First-principles data

rutile GeO2, O-site vacancy paired with substitutional Si on the Ge site (V_{O}–Si_{Ge}), charge +1, spin 1/2, about C2v symmetry, nucleus: Ge with 6 O at 1.87 to 1.91 Å, 3.42 Å from the atom with the most spin, mean of 4 alike | r2SCAN on HSE06 geometries (remark: this charge is never the stable one) | nuclear quadrupole coupling constant CQ of ⁷³Ge 16.2 MHz | atomic spin population (Voronoi partitioning) 0.005 electrons